Simulation summary

## tetragonal Sc₃SnO in P4/mbm
Ziman's formula (on r²SCAN's electron-phonon coupling, with PBEsol's spin-orbit correction) results
rise of the phonon-limited resistivity with temperature at 300 K in r2SCAN, with any correction for spin-orbit coupling: 0.383 % per K

## HfAu in P4/nmm
Ziman's formula (on r²SCAN's electron-phonon coupling, with PBEsol's spin-orbit correction) results
rise of the phonon-limited resistivity with temperature at 300 K in r2SCAN, with any correction for spin-orbit coupling: 0.348 % per K

## cubic LiAuBi in F4̄3m
Ziman's formula (on r²SCAN's electron-phonon coupling, with PBEsol's spin-orbit correction) results
rise of the phonon-limited resistivity with temperature at 300 K in r2SCAN, with any correction for spin-orbit coupling: 0.348 % per K

## tetragonal HfNbCu in P4/nmm
Ziman's formula (on r²SCAN's electron-phonon coupling, with PBEsol's spin-orbit correction) results
rise of the phonon-limited resistivity with temperature at 300 K in r2SCAN, with any correction for spin-orbit coupling: 0.357 % per K

## hexagonal TaB₂
Ziman's formula (on r²SCAN's electron-phonon coupling, with PBEsol's spin-orbit correction) results
rise of the phonon-limited resistivity with temperature at 300 K in r2SCAN, with any correction for spin-orbit coupling: 0.405 % per K

## tetragonal HfTaSe in P4/nmm, spin-orbit: if heavy
Ziman's formula (on r²SCAN's electron-phonon coupling, with PBEsol's spin-orbit correction) results
rise of the phonon-limited resistivity with temperature at 300 K in r2SCAN, with any correction for spin-orbit coupling: 0.353 % per K

## Pt3Cu4Ag in Pmmm, spin-orbit: if heavy
Ziman's formula (on r²SCAN's electron-phonon coupling, with PBEsol's spin-orbit correction) results
rise of the phonon-limited resistivity with temperature at 300 K in r2SCAN, with any correction for spin-orbit coupling: 0.349 % per K

## orthorhombic NbPtSi in Pnma
Ziman's formula (on r²SCAN's electron-phonon coupling, with PBEsol's spin-orbit correction) results
rise of the phonon-limited resistivity with temperature at 300 K in r2SCAN, with any correction for spin-orbit coupling: 0.356 % per K

## tetragonal Y₅Ni₂Bi in I4/mcm
Ziman's formula (on r²SCAN's electron-phonon coupling, with PBEsol's spin-orbit correction) results
rise of the phonon-limited resistivity with temperature at 300 K in r2SCAN, with any correction for spin-orbit coupling: 0.341 % per K

## monoclinic ordered Zr₀.₅Ti₀.₅Te₂ in P2/m
Ziman's formula (on r²SCAN's electron-phonon coupling, with PBEsol's spin-orbit correction) results
rise of the phonon-limited resistivity with temperature at 300 K in r2SCAN, with any correction for spin-orbit coupling: 0.346 % per K

## Sr4Pd5PtP6 in Immm
Ziman's formula (on r²SCAN's electron-phonon coupling, with PBEsol's spin-orbit correction) results
rise of the phonon-limited resistivity with temperature at 300 K in r2SCAN, with any correction for spin-orbit coupling: 0.361 % per K

## tetragonal Hf₂Pd₃Zn in P4mm
Ziman's formula (on r²SCAN's electron-phonon coupling, with PBEsol's spin-orbit correction) results
rise of the phonon-limited resistivity with temperature at 300 K in r2SCAN, with any correction for spin-orbit coupling: 0.347 % per K